- β-Hg2MoO4 (space group P21/c, No. 14), +0.8% uniaxial strain along [001]: r²SCAN+rVV10 calculated band gap 2.11 eV
- B2 Mg1 O6 Zr1 (space group R-3, No. 148), -2.25% biaxial strain in the (0001) plane, other dimensions held: DFT (PBEsol) mean distance to the nearest neighbour 1.513 Å, shortest distance from Zr to its first shell of neighbours 2.084 Å, longest distance from Zr to its first shell of neighbours 2.084 Å